First-principles data

Task: estimate the HISS result for O interstitial near the interface of noncrystalline SiO2 on noncrystalline InGaZnO4 (model 2) (4.0 Å into the amorphous InGaZnO4 from interface 2, bonded to 2 In + 1 Zn at charge +1, bonded to 2 In + 1 Zn at charge -2) (remark: one site in one model; shallow levels aren't counted; the defect moves or rebonds away from this site).
Answer: equilibrium charge state for EF = E_VBM of a-InGaZnO4 1 e and equilibrium charge state at EF = EC in a-InGaZnO4 -2 e